Simulation summary

Task: estimate the HSE result for a substitutional W impurity at the Ta site (W_Ta) in Zr2TaRh (P4/mmm, No. 123) (1 in every 8 substituted) (remark: doubtful: it includes the strain energy of another functional's geometry).
Answer: energy of substitution 0.11 eV

Q: What does r²SCAN give for a substitutional Ag impurity at the Cd site (Ag_Cd) in Cs4CdZnPb2 (C2/m, No. 12) (1 in every 4 substituted)?
A: The energy of substitution is 0.64 eV.